[DFT-PBE] SnWO5 (I4mm), at 3 GPa: change in volume = -2.742 %
[DFT-PBEsol] CaHf₂O₆Pb (P4/mmm, no. 123), external pressure of 1.5 GPa: change in volume = -0.816 %
[DFT-PBEsol] O₃SnTi (Amm2, no. 38), external pressure of 2.5 GPa: change in volume = -2.210 %
[DFT-PBEsol] hcp cadmium metal, external pressure of 8 GPa: change in volume = -9.734 %
[DFT-PBEsol] AuBiO₆Zr₂ (P4/mmm, no. 123), external pressure of 6 GPa: change in volume = -3.313 %
[DFT-PBEsol] Br₃Cl₃Cs₃Lu (R3m, no. 160), external pressure of 1 GPa: change in volume = -7.401 %
[r2SCAN+rVV10] Br₂PPbSc (P6̄m2, no. 187), external pressure of 3 GPa: change in volume = -12.37 %
[DFT (r2SCAN)] Cu₃Ni₃Sn₂ (R3m, no. 160), external pressure of 6 GPa: change in volume = -3.475 %
[PBE+D3(BJ)] AlB₂N₃ (P6₃/mmc, no. 194), external pressure of 1.5 GPa: change in volume = -4.928 %
[DFT-PBEsol] Cd₅S₂Se₂Te (I4̄m2, no. 119), external pressure of 2 GPa: change in volume = -3.406 %
[DFT-PBEsol] Co₅Ge₃Ni₂Si (P6̄m2, no. 187), external pressure of 9 GPa: change in volume = -4.012 %
[r2SCAN+D3(BJ)] S₇SeSn₂Zr₂ (P3m1, no. 156), external pressure of 1 GPa: change in volume = -3.014 %
[DFT (LDA)] HfO₂PbS (P4/mmm, no. 123), external pressure of 12 GPa: change in volume = -7.262 %
[DFT-PBEsol] Al₂LaO₆Y (P4/mmm, no. 123), external pressure of 10 GPa: change in volume = -4.213 %
[DFT-PBE] HfO₆SrTi₂ (R32, no. 155), external pressure of 6 GPa: change in volume = -3.874 %
[DFT-PBEsol] N₄Nb₂TaTi (P4/mmm, no. 123), external pressure of 6 GPa: change in volume = -1.732 %
[DFT-PBE] Al₇Co₂Cu₃Ru₂ (P4mm, no. 99), external pressure of 9 GPa: change in volume = -5.157 %
[DFT-PBE] SrIBr (P4/nmm), at 1 GPa: change in volume = -3.687 %
[DFT (r2SCAN)] Ta2NbWRu4 (P4mm), at 8 GPa: change in volume = -2.885 %
[DFT-PBEsol] MoN₂Nb (P6̄m2, no. 187), external pressure of 2.5 GPa: change in volume = -0.694 %
[DFT-PBE] Mg2Zn3O5 (I-4m2), at 3 GPa: change in volume = -2.295 %
[DFT-PBEsol] Ge₂NbO₈Zr (P4̄m2, no. 115), external pressure of 4.5 GPa: change in volume = -2.673 %
[DFT-PBEsol] COV₂ (R3̄m, no. 166), external pressure of 6 GPa: change in volume = -2.096 %
[DFT-PBEsol] As₃LuW (R3̄c, no. 167), external pressure of 4 GPa: change in volume = -3.696 %
[DFT-PBEsol] AlCGaO (P3m1, no. 156), external pressure of 5 GPa: change in volume = -3.199 %
[DFT-PBEsol] Co₂Ni₂RuSi₁₀ (I4mm, no. 107), external pressure of 12 GPa: change in volume = -5.652 %
[DFT-PBEsol] AgBiBr₅Cs₂I (I4mm, no. 107), external pressure of 6 GPa: change in volume = -14.19 %
[DFT-PBE] WNiAl3 (I4mm), at 7.5 GPa: change in volume = -4.542 %
[DFT-PBEsol] Ba₂O₆TiZr (P4/mmm, no. 123), external pressure of 4.5 GPa: change in volume = -2.486 %
[DFT-PBEsol] Ga₆Ir₆Mg (P6/mmm, no. 191), external pressure of 4 GPa: change in volume = -1.940 %
[DFT-PBEsol] Mo₆NiS₈ (R3̄, no. 148), external pressure of 4 GPa: change in volume = -3.994 %
[DFT (LDA)] NbO₂SeSr (P4/mmm, no. 123), external pressure of 15 GPa: change in volume = -9.004 %